We ran r2SCAN+rVV10 on PtBaSb in P-6m2 and found that its N(E_F) is 0.60 per eV per atom. When NiTaHf2 in P4/mmm is calculated with r2SCAN meta-GGA, the N(E_F) is 0.67 per eV per atom.